Calculated properties

When MgIn3Sn2 [Cmmm] is calculated with DFT-r2SCAN, the formation energy per atom is 0.0 eV per atom.

When Mg2Pt2Al [Immm] is calculated with DFT-r2SCAN, the formation energy per atom is -0.9 eV per atom.

When Tl2Au2P2Se6 [C2/m] is calculated with r²SCAN+rVV10, the formation energy per atom is -0.2 eV per atom.

We ran DFT-r2SCAN on ordered Hf0.125Ti0.875N [Fm-3m] and found that its formation energy per atom is -1.9 eV per atom.

When Nb7Zn6 [R-3m] is calculated with DFT-r2SCAN, the formation energy per atom is -0.1 eV per atom.

We ran r²SCAN+rVV10 on GaSnS3 [P21] and found that its formation energy per atom is -0.6 eV per atom.

We ran r²SCAN+rVV10 on C11H9N5S [P-1] and found that its formation energy per atom is 0.1 eV per atom.

When Mg4NiZn3 [P4/mmm] is calculated with DFT-r2SCAN, the formation energy per atom is -0.1 eV per atom.

When CsAg2I2Br [P21/m] is calculated with r²SCAN+rVV10, the formation energy per atom is -0.9 eV per atom.

When Ca3Pd6Sn2 [Im-3m] is calculated with DFT-r2SCAN, the formation energy per atom is -0.7 eV per atom.

When CuBeP [P4/nmm] is calculated with DFT-r2SCAN, the formation energy per atom is -0.2 eV per atom.

We ran DFT-r2SCAN on SrIr3Si2 [Imma] and found that its formation energy per atom is -0.8 eV per atom.

When RbBaGaTe3 [Cmcm] is calculated with r²SCAN+rVV10, the formation energy per atom is -1.2 eV per atom.

We ran DFT-r2SCAN on Sc4CoAg [F-43m] and found that its formation energy per atom is -0.2 eV per atom.

We ran DFT-r2SCAN on Ca3CuAl3 [C2/m] and found that its formation energy per atom is -0.2 eV per atom.

When La2AgZn3Sn4 [P-4m2] is calculated with DFT-r2SCAN, the formation energy per atom is -0.5 eV per atom.